Computed values

Crystal  Space group  System  Method  Remark  Result
4H-SiC  P63mc  vacancy of C, 4H polytype, charge +2, on the C site with 4 Si at 1.89 Å  DFT-r2SCAN  such values missed their lab check  C 1s binding-energy shift from the defect-free crystal in the initial-state approximation (average of 12 atoms 3.1 Å from the defect center) 1.03 eV
cubic diamond (C)  -  substitutional Al impurity next to a substitutional O impurity, charge +1  DFT-r2SCAN  such values missed their lab check  C 1s binding-energy shift from the defect-free crystal in the initial-state approximation (average of 3 atoms 2.0 Å from the defect center) 3.20 eV; C 1s binding-energy shift from the defect-free crystal in the initial-state approximation (average of 3 atoms 2.2 Å from the defect center) -1.56 eV; C 1s binding-energy shift from the defect-free crystal in the initial-state approximation (average of 5 atoms 2.6 Å from the defect center) 1.23 eV; C 1s binding-energy shift from the defect-free crystal in the initial-state approximation (average of 3 atoms 3.1 Å from the defect center) 1.23 eV